Calculated properties

Ni(CH2CHCH2)2* dissociation to Ni(CH2CHCH2)(CH2CHCH)* and H* on the Ni/Si-terminated NiSi(111) surface at a preadsorbed Cl coverage of 5.2 nm⁻², 1.16 nm² cell; harmonic transition-state theory on optB88-vdW//rev-vdW-DF2 (remark: the same calculation in rev-vdW-DF2 missed its lab check on clean surfaces' barriers; the barrier may be too high, as the path starts above the reactants' lowest state; the layer rearranges into a higher form than its reference, and a lower one may exist; the search may have missed a lower arrangement of the layer; may be too fast, as any rise to the separated fragments isn't counted); log10 of the unblocked reaction probability per gas-surface encounter at 300 °C (no blocking by the layer) -2.1
the reaction MoF6(g) + 2 Al(CH3)3(g) → Mo(s) + 2 AlF3(g) + 3 C2H6(g); optB88-vdW//rev-vdW-DF2 (remark: this method missed its lab check, putting depositions too far uphill); ΔE_rxn (electronic) -7.76 eV; Δ_rG at 200 °C, p_i = 1 bar for every gas -8.32 eV; Δ_rG at 300 °C, p_i = 1 bar for every gas -8.48 eV; Δ_rG at 400 °C, p_i = 1 bar for every gas -8.62 eV
elementary step cyclo[C(CH3)(SiI)CHCHCHCH]* → cyclo[C(CH3)(Si)CHCHCHCH]* + I* on ScSi(010) (Sc/Si termination, lattice parameters c < a < b); RPBE//rev-vdW-DF2 (remark: not checked against measurements); surface reaction energy ΔE, each adsorbate in its own cell -2.81 eV
β-Ga2O3 (C2/m), defect pair of calcium substituting for gallium and titanium substituting for gallium, charge 0, on the Ga site with 6 O at 1.94 to 2.07 Å, atom: O with 1 Ti at 1.81 Å, 1 Ga at 1.85 Å and 1 Ca at 2.26 Å, 1.8 Å from the defect; HSE06 ΔSCF on r2SCAN geometries (remark: such values missed their lab check); O 1s core-level shift relative to the same site in the perfect crystal 0.10 eV; O 1s binding energy minus its site-averaged value in the defect-free lattice -0.13 eV
monoclinic (P21/c) ZrO2 with V on 6.25% of cation sites and N on 3.12% of anion sites, stress-free, one quasi-random Zr30V2O62N2 cell; r2SCAN+rVV10 (remark: not checked against measurements); energy relative to the polar orthorhombic Pca2_1 phase -35.5 meV per formula unit
ferroelectric LiTaO3 (R3c), copper substituting for tantalum, with the pure elements as reservoirs; rev-vdW-DF2 with HSE06 band edges (remark: not checked against measurements); formation energy ΔE_f with the Fermi level at the center of the bandgap 9.88 eV; favored charge state for the Fermi level at the gap center -2 e
the reaction Co(Me-amd)2(g) + 4 SiH3Cl(g) → CoSi2(s) + 2 CH3CHNCH3(g) + 2 SiCl2(g) + 2 HCN(g) + 7 H2(g), Me-amd: N,N'-dimethylacetamidinate; ωB97M(2) with measured sublimation enthalpies and rev-vdW-DF2's formation energy of the solid (remark: the same calculation in ωB97M-V missed its lab check); 298 K reaction enthalpy 3.22 eV
indium zinc oxide (amorphous, 5 In per 1 Zn), Zn atom (bonded to 4 O; 2.36 Å from the defect) (the higher in coupling of 2 such) at an O vacancy holding two H (charge +2; as one H on metal and a hydroxyl; the missing O was bonded to 3 In; nearest metals In at 2.0 Å, In at 2.1 Å, In at 2.3 Å, Zn at 3.4 Å and In at 3.6 Å); DFT (r2SCAN) (remark: such values missed their lab check; a learned potential made the glass); ⁶⁷Zn NMR quadrupolar coupling parameter C_Q 17.1 MHz; asymmetry η_Q of the quadrupole coupling tensor 0.65
rutile SnO2 (P4_2/mnm), chromium substituting for tin, neutral, 2 unpaired electrons, averaged over directions; HSE06 (partly with r2SCAN force constants) + T-matrix and Boltzmann transport (remark: the same calculation in r2SCAN missed its lab check; leaves out scattering by the defect's spin or reorientation); threshold defect concentration (10% decrease in lattice thermal conductivity κ_lat, 300 K) 5.6e+19 cm^-3; threshold defect concentration (50% decrease in lattice thermal conductivity κ_lat, 300 K) 8e+20 cm^-3
Si(110) with a monolayer of H (one on each outermost Si atom), etch step Cl2(g) → Cl (on a further Si) + Cl (on the site's own Si and its neighbour Si), with the surface's Si-Si and Si-Si parted (the first reaction of Cl2 near the Si-Si back bond of (*Si)(*SiH)2SiCl), 1.25 nm² cell; HSE06-D3(BJ)//r2SCAN+rVV10 (remark: not checked against measurements); adsorption energy ΔE_ads of the unreacted species (more negative = more strongly bound) -0.21 eV; ΔE (separated reactants → product) -0.59 eV
gaseous AlMe2(iPr-amd), name: (N,N'-diisopropylacetamidinato)dimethylaluminium; G0W0@ωB97X-D3(BJ)//ωB97X-D3(BJ) (remark: not checked against measurements); binding energy of occupied level 8 counted down from the HOMO, degenerate levels counted once 12.6 eV; binding energy of occupied level 9 counted down from the HOMO, degenerate levels counted once 12.9 eV; binding energy of occupied level 10 counted down from the HOMO, degenerate levels counted once 13.0 eV; binding energy of occupied level 11 counted down from the HOMO, degenerate levels counted once 13.1 eV; binding energy of occupied level 12 counted down from the HOMO, degenerate levels counted once 13.8 eV; binding energy of occupied level 13 counted down from the HOMO, degenerate levels counted once 14.4 eV
rock salt AlN with Sr on 4.17% of the cation sites and Ti on 4.17% of the cation sites, stress-free, one quasi-random Al44Sr2Ti2N48 cell; DFT (r2SCAN) (remark: the same calculation in r2SCAN+rVV10 missed its lab check); ΔE relative to wurtzite 399.3 meV per formula unit
AlCp adsorbed on Al-terminated Ni2Al3(10-11); rev-vdW-DF2 (remark: this method missed its lab check); formation energy (against AlCp(g)) -1.69 eV; formation energy, ΔE_form, using solid Al, CH4 gas and H2 gas as references 5.03 eV
β-Si3N4(0001) covered with NH2 (6.0 nm⁻²) and NH (6.0 nm⁻²), band of the bend of NH bonded to two Si (one mode per cell) at the reacting site before the step N-HfCl3* + N2H4 → N-HfCl2(NHNH2)* + HCl (earlier: HfCl4 binds at N-H and loses Cl as HCl), 1.5 nm² cell; r2SCAN+rVV10 (remark: such values missed their lab check in r2SCAN+rVV10); harmonic vibrational wavenumber ν̃ 1212 cm^-1; harmonic wavenumber ν̃ of the deuterated analogue (D instead of H) 1005 cm^-1
uncovered (111) face of iridium, band of the symmetric C-H stretch of CH2 bonded to C and Zn (one mode per cell) at the reacting site before the step ZnEt* → Zn* + Et* (earlier: ZnEt2 dissociates at its bond to Et), 1.0 nm² cell; r2SCAN+rVV10 (remark: not checked against measurements; noisy force constants); surface-normal component of the infrared intensity per cell 1.8 km/mol
TaB2 (P6/mmm), zinc diffusing by the vacancy mechanism, on Ta's site, paired with a vacancy of Ta; PBEsol on r2SCAN geometries (remark: the same calculation in r2SCAN missed its lab check; an upper bound); extrinsic diffusion activation energy (fixed vacancy concentration) 5.54 eV
InP, nickel substituting for indium, charge -1, 2 unpaired electrons; DFT (r2SCAN); Ni–P distance to the 4 nearest P neighbors 2.31 angstrom; radial force constant k_r between Ni and each of its 4 nearest P neighbours 4.2 eV/Å²
cubic Y2O3, defect pair of calcium substituting for yttrium and hafnium substituting for yttrium, charge -1, spin 1/2, on the Y site with 6 O at a mean 2.28 Å and the Y site with 6 O at a mean 2.28 Å, about C1 symmetry, nucleus: Y with 6 O at 2.24 to 2.39 Å, 3.8 Å from the atom with the most spin; DD-PBE0 on HSE06 geometries (remark: hardly checked against measurements for such a metal; the orbital term is left out, and may be large; the isotropic part lacks core polarization); ⁸⁹Y isotropic hyperfine coupling constant -21.9 MHz; A_dip(⁸⁹Y) (A∥ = A_iso + 2A_dip) -2.68 MHz
V-doped 2H-MoTe2 (P63/mmc) with 3.12% of Mo sites substituted (4.1×10²⁰ cm⁻³), bulk layered crystal, periodic array of neutral dopants, at the undoped r2SCAN+rVV10 lattice, no spin-orbit coupling; LAK on r2SCAN+rVV10 geometries (remark: the same calculation in HSE06 missed its lab check); c-axis optical mass m*_opt (undoped host, rigid bands, same hole concentration) 1.81 mₑ; optical effective mass perpendicular to the c axis of the undoped host in the rigid-band approximation at the same hole concentration 0.965 mₑ
In2O3 (amorphous), In atom (bonded to 5 O; 3.65 Å from the defect) at an O vacancy with one H 2.1 Å away (charge -1; as H on metal; the missing O was bonded to 3 In; the metals nearest to the vacant site are In at 1.6 Å, In at 1.8 Å, In at 2.1 Å, In at 3.6 Å and In at 3.8 Å); DFT (r2SCAN) (remark: such values missed their lab check, which had only other elements; a learned potential made the glass; it may ionize in a larger cell; metals trap two of the electrons, and in HSE06 such forms are almost never as stable as charge +1); quadrupole coupling constant C_Q of ¹¹⁵In 226 MHz; asymmetry η_Q of the quadrupole coupling tensor 0.50
HfI4 + Al(C2H5)3 → Hf(C2H5)I3 + Al(C2H5)2I (gas-phase ligand exchange); PW6B95-D3(BJ) on a saddle from the learned potential OrbMol-v2 (remark: not checked against measurements; DFT didn't confirm this saddle); zero-point-exclusive TS energy relative to the reactants at infinite separation (S = 0 path, elementary step 2 of 2) -64.6 kJ/mol
2H-MoS2 (P6_3/mmc), tin substituting for sulfur; hybrid DFT (HSE06); zero-phonon energy for electron capture at a centre of charge 0 0.73 eV; classical nonradiative multiphonon (NMP) barrier for electron capture in charge state 0 0.55 eV; free-to-bound emission peak (radiative electron capture, initial q = 0) 0.58 eV
substitutional boron on an ruthenium site in a-Ru70Ta30, mean over sites; DFT (r2SCAN) (remark: not checked against measurements; a learned potential made the glass; some hops differ from the host atom's; sites were chosen for an easy hop of the host's atom); binding energy to a neighboring Ru vacancy (positive = attractive) 0.54 eV
inward migration of N at the Al3Ti(110) surface with Al termination, the most weakly bound atom of an adsorbed layer of 10.0 N atoms/nm² (7 per cell), with the others left on the surface, from its most stable site on the surface to that up to 2.15 Å deep; RPBE on rescaled rev-vdW-DF2 geometries (remark: not checked against measurements; the layer reconstructs the surface, and other reconstructions may be lower; metastable, as a structure with a displaced host atom lies over 1 eV lower; the highest saddle may be that of a move along the surface; the saddle leads to a state with a displaced host atom; not the effective barrier, as the route passes a lower minimum that would trap the atom); energy of the saddle point relative to the starting site, without zero-point energy 0.20 eV